Co2CaGe2 in P4/nmm, tetragonal | r2SCAN | 3d orbital population per Co atom (occupied states): 8.0 | barycentre of the filled part of the Co 3d band referenced to the Fermi energy: -1.76 eV | 4s orbital population per Ge atom (occupied states): 1.5 | barycentre of the filled part of the Ge 4s band referenced to the Fermi energy: -9.00 eV | 4p orbital population per Ge atom (occupied states): 3.2 | barycentre of the filled part of the Ge 4p band referenced to the Fermi energy: -3.32 eV
InAg2La8 in C2/m, monoclinic | r2SCAN | 5d orbital population per La atom (occupied states): 2.3 | barycentre of the filled part of the La 5d band referenced to the Fermi energy: -1.05 eV | 4f orbital population per La atom (occupied states): 0.1 | barycentre of the filled part of the La 4f band referenced to the Fermi energy: -0.75 eV | 4d orbital population per Ag atom (occupied states): 9.7 | barycentre of the filled part of the Ag 4d band referenced to the Fermi energy: -4.99 eV
C12H10Cl2N2Zn in P-1 | r2SCAN+rVV10 | 2p orbital population per N atom (occupied states): 3.6 | normalized first moment of the occupied N 2p projected density of states about the VBM: -4.83 eV | 1s orbital population per H atom (occupied states): 0.7 | normalized first moment of the occupied H 1s projected density of states about the VBM: -5.71 eV | 3d orbital population per Zn atom (occupied states): 10 | normalized first moment of the occupied Zn 3d projected density of states about the VBM: -5.14 eV
MnRhGa2 in P4/mmm | r2SCAN | 4p orbital population per Ga atom (occupied states): 2.3 | barycentre of the filled part of the Ga 4p band referenced to the Fermi energy: -4.38 eV
ordered Hg0.25Cd0.75Br2 in R-3m, rhombohedral | r2SCAN+rVV10 | 5d orbital population per Hg atom (occupied states): 10 | normalized first moment of the occupied Hg 5d projected density of states about the VBM: -5.54 eV | 4d orbital population per Cd atom (occupied states): 10 | normalized first moment of the occupied Cd 4d projected density of states about the VBM: -7.24 eV | 4p orbital population per Br atom (occupied states): 5.6 | normalized first moment of the occupied Br 4p projected density of states about the VBM: -1.64 eV
IrGaGe in F-43m | r2SCAN | 5d orbital population per Ir atom (occupied states): 8.1 | barycentre of the filled part of the Ir 5d band referenced to the Fermi energy: -3.03 eV | 4s orbital population per Ga atom (occupied states): 1.2 | barycentre of the filled part of the Ga 4s band referenced to the Fermi energy: -6.84 eV | 4p orbital population per Ga atom (occupied states): 1.9 | barycentre of the filled part of the Ga 4p band referenced to the Fermi energy: -4.43 eV
Al4InAg3Ca2 in P-4m2, tetragonal | r2SCAN | 3p orbital population per Al atom (occupied states): 2.6 | barycentre of the filled part of the Al 3p band referenced to the Fermi energy: -2.60 eV
V3Ni in Pm-3n | r2SCAN | 3d orbital population per V atom (occupied states): 4.0 | barycentre of the filled part of the V 3d band referenced to the Fermi energy: -1.94 eV | 3d orbital population per Ni atom (occupied states): 8.7 | barycentre of the filled part of the Ni 3d band referenced to the Fermi energy: -2.79 eV
GaPO4 in P21, monoclinic | r2SCAN | 2p orbital population per O atom (occupied states): 5.0 | normalized first moment of the occupied O 2p projected density of states about the VBM: -2.40 eV
Ga2Pt4La3 in C2/m, monoclinic | r2SCAN | 5d orbital population per La atom (occupied states): 2.0 | barycentre of the filled part of the La 5d band referenced to the Fermi energy: -2.70 eV | 4f orbital population per La atom (occupied states): 0.2 | barycentre of the filled part of the La 4f band referenced to the Fermi energy: -2.29 eV | 5d orbital population per Pt atom (occupied states): 8.9 | barycentre of the filled part of the Pt 5d band referenced to the Fermi energy: -3.56 eV
C4H3N3 in Pc, monoclinic | r2SCAN+rVV10 | 2p orbital population per C atom (occupied states): 2.6 | normalized first moment of the occupied C 2p projected density of states about the VBM: -4.82 eV | 1s orbital population per H atom (occupied states): 0.6 | normalized first moment of the occupied H 1s projected density of states about the VBM: -6.86 eV | 2p orbital population per N atom (occupied states): 3.6 | normalized first moment of the occupied N 2p projected density of states about the VBM: -3.78 eV
PtUGe in Imm2, orthorhombic | r2SCAN | 6d orbital population per U atom (occupied states): 2.7 | barycentre of the filled part of the U 6d band referenced to the Fermi energy: -3.27 eV | 5f orbital population per U atom (occupied states): 2.9 | barycentre of the filled part of the U 5f band referenced to the Fermi energy: -0.81 eV | 5d orbital population per Pt atom (occupied states): 8.8 | barycentre of the filled part of the Pt 5d band referenced to the Fermi energy: -3.99 eV
Sn5PtSe4 in I4/mmm, tetragonal | r2SCAN+rVV10 | 5d orbital population per Pt atom (occupied states): 9.1 | barycentre of the filled part of the Pt 5d band referenced to the Fermi energy: -3.16 eV | 5s orbital population per Sn atom (occupied states): 1.8 | barycentre of the filled part of the Sn 5s band referenced to the Fermi energy: -6.48 eV | 5p orbital population per Sn atom (occupied states): 1.9 | 4p orbital population per Se atom (occupied states): 4.5
RbNa3Pa4O12 in Im-3 | r2SCAN | 2p orbital population per O atom (occupied states): 4.7 | normalized first moment of the occupied O 2p projected density of states about the VBM: -1.76 eV
Ga2CuBaSi in Imm2, orthorhombic | r2SCAN | 5p orbital population per Ba atom (occupied states): 5.9 | barycentre of the filled part of the Ba 5p band referenced to the Fermi energy: -13.26 eV | 3d orbital population per Cu atom (occupied states): 9.7 | barycentre of the filled part of the Cu 3d band referenced to the Fermi energy: -3.01 eV | 4s orbital population per Ga atom (occupied states): 1.2 | barycentre of the filled part of the Ga 4s band referenced to the Fermi energy: -6.62 eV
columbite-type V2MgO6 | r2SCAN | 3d orbital population per V atom (occupied states): 2.8 | normalized first moment of the occupied V 3d projected density of states about the VBM: -3.47 eV | 2p orbital population per O atom (occupied states): 4.9 | normalized first moment of the occupied O 2p projected density of states about the VBM: -2.53 eV
CuCeLa2S5 in Cmc21, orthorhombic | r2SCAN | 3d orbital population per Cu atom (occupied states): 9.7 | barycentre of the filled part of the Cu 3d band referenced to the Fermi energy: -2.55 eV | 3p orbital population per S atom (occupied states): 4.7 | barycentre of the filled part of the S 3p band referenced to the Fermi energy: -3.49 eV
La6PtAs2Se3 in C2/m | r2SCAN+rVV10 | 4s orbital population per As atom (occupied states): 1.5 | barycentre of the filled part of the As 4s band referenced to the Fermi energy: -10.48 eV | 4p orbital population per As atom (occupied states): 3.7 | barycentre of the filled part of the As 4p band referenced to the Fermi energy: -2.47 eV | 4p orbital population per Se atom (occupied states): 4.5 | barycentre of the filled part of the Se 4p band referenced to the Fermi energy: -4.08 eV
Sn3Pd4MgLa2 in P-4m2, tetragonal | r2SCAN | 5d orbital population per La atom (occupied states): 2.1 | barycentre of the filled part of the La 5d band referenced to the Fermi energy: -2.06 eV | 4f orbital population per La atom (occupied states): 0.1 | barycentre of the filled part of the La 4f band referenced to the Fermi energy: -1.69 eV | 4d orbital population per Pd atom (occupied states): 9.4 | barycentre of the filled part of the Pd 4d band referenced to the Fermi energy: -3.26 eV
SnPd2SrSi in P4/nmm, tetragonal | r2SCAN | 4d orbital population per Pd atom (occupied states): 9.4 | barycentre of the filled part of the Pd 4d band referenced to the Fermi energy: -3.56 eV | 5s orbital population per Sn atom (occupied states): 1.5 | barycentre of the filled part of the Sn 5s band referenced to the Fermi energy: -7.44 eV | 5p orbital population per Sn atom (occupied states): 2.9 | barycentre of the filled part of the Sn 5p band referenced to the Fermi energy: -3.02 eV
Pd7Pt5 in Cm | r2SCAN | 4d orbital population per Pd atom (occupied states): 9.2 | barycentre of the filled part of the Pd 4d band referenced to the Fermi energy: -2.73 eV | 5d orbital population per Pt atom (occupied states): 8.9 | barycentre of the filled part of the Pt 5d band referenced to the Fermi energy: -3.18 eV
Na2PdBr5 in Cmcm | r2SCAN+rVV10 | 4d orbital population per Pd atom (occupied states): 8.7 | barycentre of the filled part of the Pd 4d band referenced to the Fermi energy: -3.16 eV | 4p orbital population per Br atom (occupied states): 5.4 | barycentre of the filled part of the Br 4p band referenced to the Fermi energy: -2.32 eV
MgAg5Cl12 in C2/m, monoclinic | r2SCAN+rVV10 | 4d orbital population per Ag atom (occupied states): 9.5 | normalized first moment of the occupied Ag 4d projected density of states about the VBM: -3.25 eV | 3p orbital population per Cl atom (occupied states): 5.5 | normalized first moment of the occupied Cl 3p projected density of states about the VBM: -2.53 eV
TiCoIr2 in P4/mmm | r2SCAN | 3d orbital population per Ti atom (occupied states): 2.9 | barycentre of the filled part of the Ti 3d band referenced to the Fermi energy: -2.70 eV | 3d orbital population per Co atom (occupied states): 7.7 | barycentre of the filled part of the Co 3d band referenced to the Fermi energy: -2.16 eV | 5d orbital population per Ir atom (occupied states): 8.0 | barycentre of the filled part of the Ir 5d band referenced to the Fermi energy: -3.25 eV
GaScBa2Te5 in Cmc21, orthorhombic | r2SCAN+rVV10 | 5p orbital population per Ba atom (occupied states): 6.0 | normalized first moment of the occupied Ba 5p projected density of states about the VBM: -13.03 eV | 3d orbital population per Sc atom (occupied states): 1.6 | normalized first moment of the occupied Sc 3d projected density of states about the VBM: -1.89 eV | 4s orbital population per Ga atom (occupied states): 1.2 | normalized first moment of the occupied Ga 4s projected density of states about the VBM: -6.88 eV
InV3Sb5 in P6/mmm, hexagonal | r2SCAN+rVV10 | 3d orbital population per V atom (occupied states): 4.0 | barycentre of the filled part of the V 3d band referenced to the Fermi energy: -1.87 eV | 5s orbital population per In atom (occupied states): 1.8 | barycentre of the filled part of the In 5s band referenced to the Fermi energy: -4.57 eV | 5p orbital population per In atom (occupied states): 1.1 | 5s orbital population per Sb atom (occupied states): 1.7
Fe3Na5F14 in P4/mnc, tetragonal | r2SCAN+U | 3d orbital population per Fe atom (occupied states): 5.5 | normalized first moment of the occupied Fe 3d projected density of states about the VBM: -5.23 eV | 2p orbital population per F atom (occupied states): 5.7 | normalized first moment of the occupied F 2p projected density of states about the VBM: -2.30 eV
InCo8Sc3 in P3m1, trigonal | r2SCAN | 3d orbital population per Sc atom (occupied states): 2.0 | barycentre of the filled part of the Sc 3d band referenced to the Fermi energy: -2.25 eV | 3d orbital population per Co atom (occupied states): 7.8 | barycentre of the filled part of the Co 3d band referenced to the Fermi energy: -2.67 eV | 5s orbital population per In atom (occupied states): 1.3 | barycentre of the filled part of the In 5s band referenced to the Fermi energy: -6.75 eV
Pt3Pd2 in I4/mmm, tetragonal | r2SCAN | 4d orbital population per Pd atom (occupied states): 9.2 | barycentre of the filled part of the Pd 4d band referenced to the Fermi energy: -2.82 eV | 5d orbital population per Pt atom (occupied states): 8.9 | barycentre of the filled part of the Pt 5d band referenced to the Fermi energy: -3.22 eV
AgSc2Y in Pnma, orthorhombic | r2SCAN | 4d orbital population per Y atom (occupied states): 2.3 | barycentre of the filled part of the Y 4d band referenced to the Fermi energy: -1.23 eV | 3d orbital population per Sc atom (occupied states): 1.8 | barycentre of the filled part of the Sc 3d band referenced to the Fermi energy: -0.94 eV | 4d orbital population per Ag atom (occupied states): 9.7 | barycentre of the filled part of the Ag 4d band referenced to the Fermi energy: -5.50 eV
MnCo6As4 in P-6m2 | r2SCAN | 3d orbital population per Mn atom (occupied states): 5.4 | barycentre of the filled part of the Mn 3d band referenced to the Fermi energy: -3.77 eV | 3d orbital population per Co atom (occupied states): 8.0 | barycentre of the filled part of the Co 3d band referenced to the Fermi energy: -2.09 eV | 4s orbital population per As atom (occupied states): 1.6 | barycentre of the filled part of the As 4s band referenced to the Fermi energy: -12.67 eV
BaCeAs2O8 in P-3, trigonal | r2SCAN | 5p orbital population per Ba atom (occupied states): 6.0 | normalized first moment of the occupied Ba 5p projected density of states about the VBM: -10.40 eV | 5d orbital population per Ce atom (occupied states): 1.4 | normalized first moment of the occupied Ce 5d projected density of states about the VBM: -3.31 eV | 4f orbital population per Ce atom (occupied states): 0.9 | normalized first moment of the occupied Ce 4f projected density of states about the VBM: -1.67 eV